crystal & case & theory & remark & harmonic frequency ω [cm⁻¹] & harmonic wavenumber after deuteration (H → D) [cm⁻¹] \\
\hline
(101) surface of α-cristobalite SiO2 with 4.9 Q³ silanols/nm² & band of the O-H stretch of hydrogen-bonded OH bonded to Hf and Si (one mode per cell) at the reacting site after the step O-HfCl3* + H2O2 → O-HfCl2(OOH)* + HCl (earlier: HfCl4 binds at O-H and loses Cl as HCl), cell area 1.6 nm² & r²SCAN+rVV10 & such values missed their lab check in r2SCAN+rVV10; the product may have lower forms & 3496 & 2548 \\